Relaxed structures from a DFT study of one impact of a neutral 50 eV Ar atom on α-cristobalite SiO2(101) with 4.9 single silanols per nm², after adding 2.5 HF per nm²; incident along the normal, aimed at a point 0.1 Å from the highest Si atom, on a line that passes 0.65 Å from F 0.4 Å above the top and 0.10 Å from Si 1.1 Å below the top

They can include metastable forms, forms that only their symmetry keeps from distorting, and reference structures, such as a clean host or a free molecule. Many lattices were held, and may come from another functional. Learned potentials proposed many of the starting structures, and made any amorphous part.

A slab after an impact (4 F, 18 H, 63 O and 32 Si atoms), relaxed in r2SCAN with the first 40 atoms held:
117
Lattice="-2.0524 12.6918 0 -12.8567 0 0 0 0 23.3" pbc="T T F"
H -5.777 2.814 2
H -9.504 5.987 2
H -13.231 9.16 2
H -4.102 12.333 2
H -11.127 0.184 2.474
H -1.997 3.357 2.474
H -5.725 6.53 2.474
H -9.452 9.703 2.474
O -6.996 1.102 3.332
O -10.724 4.275 3.332
O -1.594 7.448 3.332
O -5.321 10.621 3.332
Si -6.268 2.542 3.355
Si -9.995 5.715 3.355
Si -13.722 8.888 3.355
Si -4.593 12.061 3.355
Si -10.603 0.295 3.843
O -3.59 0.518 3.774
Si -1.473 3.467 3.843
O -7.317 3.691 3.774
Si -5.201 6.64 3.843
O -11.045 6.864 3.774
Si -8.928 9.813 3.843
O -1.915 10.037 3.774
O -12.857 2.816 3.898
O -3.727 5.989 3.898
O -7.455 9.162 3.898
O -11.182 12.335 3.898
Si -7.625 0.017 4.345
O -10.474 1.84 4.29
Si -11.352 3.19 4.345
O -1.344 5.013 4.29
Si -2.223 6.363 4.345
O -5.071 8.186 4.29
Si -5.95 9.536 4.345
O -8.799 11.358 4.29
O -5.051 2.577 4.414
O -8.778 5.75 4.414
O -12.506 8.923 4.414
O -3.376 12.096 4.414
Si -3.765 1.727 4.828
O -6.121 5.77 4.838
O -2.435 2.628 4.903
Si -7.479 4.903 4.866
Si -11.196 8.066 4.871
O -9.925 9.064 4.857
Si -2.066 11.238 4.853
O -13.634 12.212 4.865
O -7.634 0.734 5.785
O -11.311 3.871 5.815
O -2.149 7.023 5.817
O -5.869 10.125 5.839
O -7.646 4.266 6.349
F -7.618 7.351 6.423
O -11.308 7.515 6.385
O -2.211 10.71 6.372
O -4.028 1.212 6.471
Si -8.074 0.622 7.333
Si -2.747 6.972 7.314
Si -11.737 3.801 7.369
O -3.665 5.653 7.41
Si -6.358 10.197 7.375
O -7.244 11.586 7.412
O -12.417 2.36 7.588
O -3.661 8.275 7.606
O -10.716 11.865 7.625
O -12.801 4.955 7.747
Si -5.175 0.423 7.761
O -1.643 0.875 7.784
Si -3.012 1.663 7.847
O -9.122 1.757 7.773
O -5.461 3.778 7.792
Si -6.92 4.526 7.787
O -12.87 10.324 7.816
Si -14.346 10.951 7.811
Si -10.684 7.761 7.886
O -2.908 3.236 7.966
O -7.27 9.061 7.968
O -6.632 0.972 8.06
O -9.284 7.054 8.144
Si -7.66 7.42 8.109
O -6.673 6.05 8.154
O -10.505 9.342 8.176
O -14.175 12.524 8.156
O -10.445 3.961 8.33
Si -4.048 4.383 8.32
O -5.032 10.424 8.296
Si -13.008 1.139 8.437
O -1.533 6.953 8.377
Si -11.404 10.642 8.47
Si -3.833 9.427 8.728
O -4.106 0.97 8.843
Si -9.244 3 8.812
Si -13.053 6.157 8.809
O -7.85 3.791 8.918
O -11.794 7.142 8.911
O -2.464 10.27 8.919
O -7.426 7.508 9.828
O -3.962 4.602 9.907
O -13.067 1.386 10.029
O -11.428 10.945 10.041
F -4.187 8.749 10.11
F -9.603 2.404 10.232
F -13.329 5.532 10.236
H -7.77 8.314 10.24
H -0.908 1.982 10.434
H -4.731 5.106 10.396
H -12.083 11.55 10.484
H -6.414 6.46 10.625
H -2.744 3.542 10.743
H -11.79 0.397 11.026
O -2.23 2.763 11.072
O -5.917 5.728 11.114
H -6.599 5.051 11.253
O -13.214 12.453 11.434
H -2.88 2.213 11.534
H -13.767 11.857 11.961
